Crystal  Symmetry  Case  Theory  Remark  Result
reconstructed clean β-Si3N4(0001) surface after adsorption of 2.7 H/nm²  -  1.50 nm² surface cell  r²SCAN+rVV10  -  Q_Bader (mean, before modification) of surface Si that ends up bonded to 1 added H 3.05 e; mean net atomic charge (Bader) after modification, surface Si with 1 added H neighbours 3.09 e; avg. Si-N back bond length, surface before modification, intact bonds, surface Si with 1 added H 1.696 angstrom; post-modification average Si–N back-bond distance (unbroken bonds) at surface Si sites with 1 added H 1.775 angstrom
the reaction CHCHCCHCO* → CHCHCCH* + CO* on Ir(100)  -  -  RPBE//rev-vdW-DF2  -  forward barrier E_a,fwd, referenced to the adsorbed reactant 0.33 eV
H-Si(110) with one Si-H bond on each topmost Si atom  -  one impact of a neutral 25 eV Ar atom, impinging along the normal, aimed 0.1 Å from the highest Si, with the line 0.91 Å from an H atom 1.2 Å over the top and 0.10 Å from an Si atom in the top level, surface at 0 K, at maximum projectile force  r²SCAN  not checked against measurements; one trajectory, not a mean  potential energy relative to the slab at rest and the projectile at infinity 12.69 eV
hafnium zirconate  Pc  pair made of zirconium-site lanthanum and hafnium-site scandium, polar orthorhombic, layer-by-layer Hf/Zr ordering on (001), defect charge 0  r²SCAN  -  QTAIM charge of a single O atom 4.0 Å away from the defect centre -1.33 e; QTAIM charge of a single O atom 4.2 Å away from the defect centre -1.33 e; QTAIM charge of a single Hf atom 4.7 Å away from the defect centre 2.64 e; QTAIM charge of a single O atom 5.3 Å away from the defect centre -1.36 e